Within rVV10, the v<sub>In</sub> (q = 0) defect (site 2 of 2) in In3 Mo1 Pt12 (P4/mmm, tetragonal) (32-atom cell) is found to have a DOS within ~0.4 eV of E<sub>F</sub> of 0.791 states/eV per atom.
Within r2SCAN+D3(BJ), Pt3 S2 Se2 Te2 (Cm, monoclinic) is found to have a DOS within ~0.4 eV of E<sub>F</sub> of 0.247 states/eV per atom.
A sheet of MoVS4 was studied in r²SCAN, where its DOS within ~0.4 eV of E<sub>F</sub> equals 0.496 states/eV per atom.
SrMo6PS7 (R-3) (far pair) was studied in AM05, where its DOS within ~0.4 eV of E<sub>F</sub> equals 0.511 states/eV per atom.
Within GGA-PBEsol, Al3 Ge1 V12 (Pmmm, orthorhombic) is found to have a DOS within ~0.4 eV of E<sub>F</sub> of 1.340 states/eV per atom.
Ge1 Sc6 Sn2 (P31m, trigonal) was studied in HSE, where its DOS within ~0.4 eV of E<sub>F</sub> equals 0.824 states/eV per atom.
The Ag<sub>Ir</sub> defect in Ir1 Si2 Y2 (C2/m, monoclinic) (1 in 6) was studied in r2SCAN+rVV10, where its DOS within ~0.4 eV of E<sub>F</sub> equals 0.558 states/eV per atom.
A neutral Al interstitial in TiAgAl3 (R3m) (35-atom cell) was studied in MS-B86bl, where its DOS within ~0.4 eV of E<sub>F</sub> equals 0.446 states/eV per atom.
Within GGA-PBEsol, the v<sub>N</sub> (q = 0) defect (next to 6 Sc) in N3 Sc2 Y1 (P-3m1, trigonal) (24-atom cell) is found to have a DOS within ~0.4 eV of E<sub>F</sub> of 0.180 states/eV per atom.
Within SCAN+rVV10, a neutral As vacancy (next to 3 Al and 1 Ga) in Ga3Al3N4As2 (P3m1) (36-atom cell) is found to have a DOS within ~0.4 eV of E<sub>F</sub> of 0.099 states/eV per atom.
The v<sub>Sc</sub> (q = 0) defect in As4 La2 Sc1 Zr1 (P2/m, monoclinic) (32-atom cell) was studied in r²SCAN, where its DOS within ~0.4 eV of E<sub>F</sub> equals 0.209 states/eV per atom.
The N<sub>i</sub> (q = 0) defect in Ag3 Au1 (I4/mmm, tetragonal) (32-atom cell) was studied in TPSS (remark: doubtful), where its DOS within ~0.4 eV of E<sub>F</sub> equals 0.312 states/eV per atom.
Hf substituting for U in USi3 (Pm-3m) (12.5% Hf) was studied in LDA+SOC, where its DOS within ~0.4 eV of E<sub>F</sub> equals 0.785 states/eV per atom.
Within GGA-PBEsol, the v<sub>Ir</sub> (q = 0) defect in Ba2 Ge1 Ir1 Pt1 (P4/nmm, tetragonal) (30-atom cell) is found to have a DOS within ~0.4 eV of E<sub>F</sub> of 0.431 states/eV per atom.
TaSi2 (P3212) was studied in GGA-PBEsol, where its DOS within ~0.4 eV of E<sub>F</sub> equals 0.308 states/eV per atom.
As1 Sc2 Te1 (R-3m, rhombohedral) was studied in GGA-PBEsol, where its DOS within ~0.4 eV of E<sub>F</sub> equals 0.440 states/eV per atom.
The Al<sub>Ni</sub> defect in Au1 Bi1 Ni1 (F-43m, cubic) (1 in 8) was studied in BLYP (remark: doubtful), where its DOS within ~0.4 eV of E<sub>F</sub> equals 0.521 states/eV per atom.
Within HSE, titanium mononitride is found to have a DOS within ~0.4 eV of E<sub>F</sub> of 0.308 states/eV per atom.
Within mBEEF, Nb3 Si2 (P4/mbm, tetragonal) is found to have a DOS within ~0.4 eV of E<sub>F</sub> of 0.531 states/eV per atom.
The Va<sub>C</sub> (q = 0) defect in C1 N4 Ta3 V2 (P-6m2, hexagonal) (40-atom cell) was studied in HSE, where its DOS within ~0.4 eV of E<sub>F</sub> equals 0.226 states/eV per atom.
Within HSE12s, 1T-ZrTe2 (P-3m1) is found to have a DOS within ~0.4 eV of E<sub>F</sub> of 0.170 states/eV per atom.
The O<sub>i</sub> (q = 0) defect in Bi2 Ga1 Hf6 (P-62m, hexagonal) (27-atom cell) was studied in r²SCAN, where its DOS within ~0.4 eV of E<sub>F</sub> equals 0.383 states/eV per atom.
Within HSE, the Sb<sub>Zr</sub> defect (12-fold site) in Te4 Zr5 (I4/m, tetragonal) (1 in 15) is found to have a DOS within ~0.4 eV of E<sub>F</sub> of 0.450 states/eV per atom.
Within GGA-PBEsol, the Cu<sub>Fe</sub> defect in Fe1 In2 O4 (I4<sub>1</sub>/amd, tetragonal) (1 in 4) is found to have a DOS within ~0.4 eV of E<sub>F</sub> of 0.428 states/eV per atom, a spin polarization near the Fermi level of -81.27 %, a total magnetic moment per cell of 13.19 Bohr magnetons and a maximum local spin moment of 3.542 Bohr magnetons.